Computed values

| formula | symmetry | system | theory | result |
|---|---|---|---|---|
| ScS | P-6m2, No. 187 | - | r²SCAN | net magnetization 0.00 μB/atom |
| Y3Al3O8(CO3) | P63/mcm | no spin | r²SCAN | ρ_calc 4.62 g/cm3; cohesive energy per atom 6.53 eV atom⁻¹ |
| BaAgCuSiTe4 | I-4, No. 82 | - | r²SCAN | net magnetization 0.00 μB/atom |
| Ra4Ba4PtHf7O24 | P-3m1 | - | r2SCAN+rVV10 | ρ_calc 9.13 g/cm3; ΔE vs. competing phases 15 meV per atom; cohesive energy per atom 6.86 eV atom⁻¹ |
| PbPdO2 | Imma, No. 74 | - | r2SCAN+rVV10 | K_0 101 GPa |
| Na12Si3N8 | C2, No. 5 | - | r²SCAN | net magnetization 0.00 μB/atom |
| RhO2 | Pbcn, No. 60 | - | r2SCAN+rVV10 | largest local moment 0.44 Bohr magnetons; magnetization 0.38 T; magnitude of the spin polarisation P at the Fermi energy 53 %; energy advantage of parallel spin alignment over the best alternative arrangement 33 meV per magnetic atom |
| LiMoN2 | R3m, No. 160 | - | r²SCAN | ρ_calc 5.62 g/cm3; ΔE vs. competing phases 133 meV per atom; total DOS at the Fermi energy 0.59 per eV per atom |
| ordered Ge0.5Si0.5O2 | Cmmm, No. 65 | - | DD-RSH-CAM with spin-orbit coupling | calculated electronic band gap 6.94 eV |
| Na2Sn2S3 | Cm, No. 8 | - | r²SCAN | K_0 22 GPa |
| ZrZn3 | Pm-3m, No. 221 | - | PBEsol | cell volume per atom 16.0 Å^3/atom |
| LiSnS | C2/m, No. 12 | wavelength: 980, thickness: 1500, diameter: 20, bias: 2, gap: HSE06, bands: hse06 | a photodiode's simulation (drift-diffusion, with HSE06's gap and carriers and r2SCAN's spectrum) | PD bandwidth 11.69 GHz; photodiode quantum efficiency (QE) at 980 nm 100 %; efficiency-bandwidth product 11.69 GHz; photodiode saturation current density 690.7 A/cm² |